Calculated properties

With HSE06 hybrid DFT, we obtain for monoclinic LiSr2ReN4 (P2_1/m) a theoretical lowest direct bandgap of 2.86 eV.
With r²SCAN+rVV10, we obtain for rhombohedral Fe3TiO6 (R3) a volume of 10 Å³ per atom.
With r²SCAN+rVV10, we obtain for orthorhombic RbCu2Br3 (Cmcm) a volume of 27 Å³ per atom.
Calculations on GdNiZnGa3 (Cmcm) with r²SCAN+rVV10 yield a shear modulus G of 62 GPa.
Calculations on cubic Ba2AuBi (Fm-3m) with HSE06 hybrid DFT yield a theoretical band gap Eg of 0.8 eV.
With HSE06 hybrid DFT, we obtain for tetragonal cesium tetrabromothallate(III) (I4_1/a) a theoretical band gap Eg of 3.1 eV.
With r²SCAN+rVV10, we obtain for orthorhombic MgMn3Te4 (Pmma) a ΔHf of -0.7 eV atom⁻¹.
Calculations on Cs3Au3As2 (Cmcm) with HSE06 hybrid DFT yield a theoretical lowest direct bandgap of 1.80 eV.